DFT results

When CoGaAl (space group Pnma) is calculated with DFT-r2SCAN, the E_form is -0.26 eV per atom.
When Ti₃WO (space group P4/mmm) is calculated with DFT-r2SCAN, the cell volume per atom is 13.9 A^3/atom.
When Nb₃SI₇ (space group C2/m) is calculated with r2SCAN+D4, the cell volume per atom is 35.2 A^3/atom.
When gallium(II) selenide (space group P3̄m1) is calculated with DFT-HSE06, the calculated E_g (direct) is 1.50 eV and the calculated E_gap with SO coupling is 1.48 eV. Measurements on GaSe (layered) find a band gap of 2.05 eV. Measurements on GaSe (ε, P-6m2) find a smallest direct gap of 2.13 eV (single crystal, 4.2 K, magneto-optical absorption).
When half-Heusler MnIrSn is calculated with DFT-r2SCAN, the K_0 is 132 GPa.
We ran DFT-PBEsol on Ti₄Nb₂GaAlH₂ (1 2 2) (space group Amm2) and found that its surface energy is 1.95 J/m2.
We ran r2SCAN+U on Hf2V2O9 (space group C2/m) (temperature: 300) and found that its phonon thermal conductivity in the c direction at 300 K from the BTE with r2SCAN+U force constants is 4.67 W/(m·K).
We ran DFT-r2SCAN on scandium monosilicide (space group Pnma) and found that its magnetic moment per atom is 0.00 μB/atom.
When Tc2Os7C (space group P-6m2) is calculated with DFT-r2SCAN, the shear modulus μ is 260 GPa and the Young's modulus E is 645 GPa.
We ran DFT-r2SCAN on Ba₃Al₂Sb₄ (space group Fdd2) and found that its magnetic moment per atom is 0.00 μB/atom.
When zincblende tin carbide (space group F4̄3m) is calculated with DFT-r2SCAN, the calculated E_P at the smallest direct gap is 10.97 eV.
When Li₆BeO₄ (space group C2/c) is calculated with DFT-HSE06, the calculated band gap is 7.20 eV.
We ran DFT-r2SCAN on Hf₄Ta₃Mo₄Os (space group Amm2) and found that its magnetic moment per atom is 0.00 μB/atom.
When Fe4Al3 (space group I4/mmm) is calculated with r2SCAN, Reuss's bound at 300 K, the r2SCAN-calculated K_Reuss at 300 K is 131.7 GPa.
We ran DFT-r2SCAN on the (010) surface of Cs5KTi2O7 (space group Pc) and found that its surface energy is 0.44 J/m2.
We ran DFT-r2SCAN on KZn₄ScO₆ (space group R3̄m) and found that its magnetic moment per atom is 0.00 μB/atom.